DFT results

Crystal; Space group; Case; Theory; Result; observed
tetragonal ZnZr8N4; No. 87; (1 0 0) face; r²SCAN; work function φ 3.5 eV; -
rhombohedral Sr2Ir3O8; No. 166; -; r²SCAN; formation energy per atom -1.6 eV atom⁻¹; -
AlB2-type niobium diboride; -; (11-22) face; r²SCAN; work function φ 4.3 eV; NbB2 (P6/mmm): work function = 3.65 eV (probably effective work function, thermionic emission)
tetragonal VZnAl2; No. 139; -; r²SCAN; computed E_gap 0.0 eV; -
cubic Ca3Bi2Ge3O12; No. 230; -; r²SCAN; "single-particle level of the hole polaron measured from the VBM 1.29 eV; EST (hole) 0.463 eV"; -
monoclinic ZrVO4; No. 13; -; r2SCAN+rVV10; electron band mass 2.93 m_0; -
monoclinic HAs3O6; No. 14; -; HSE; computed E_gap 5.5 eV; -
monoclinic Zr2Cu; No. 12; (2 0 -3) face; r²SCAN; E_surf 1.8 J/m²; -